First-principles data

When KScTi2O6 (I-42m) is calculated with DFT-PBE, the hole mass (harmonic mean over directions) is 1.078 m_e.